uncovered (110) face of tungsten, surface W atom (bonded to 10 W, and to O and Cl of the adsorbate; 0.1 Å above the adsorbate-free surface's top heavy atom) beside reacted MoOCl4 (split into Cl2Mo (on W), O (on W) and 2 × Cl (on W)), adsorbed at a surface density of 0.88 × 10¹⁴ per cm² by RPBE ΔSCF on r2SCAN+rVV10 geometries (remark: its lab check passed, but had no case like this; other products may be lower) => W 4f7/2 binding energy (referenced to the Fermi level, calibrated to one measured line) 31.39 eV, binding energy offset of the tungsten 4f7/2 photoemission peak from the substrate's own peak 0.00 eV